DFT results

Pd5PtGa2 [I4/mmm, no. 139] / MACE-MPA-0 (machine-learned potential) (remark: doubtful: the cell and its end members may not have kept one structure) / energy relative to the composition-weighted average of Pt3Ga and Pd3Ga in their Pm-3m forms -8.089 meV/atom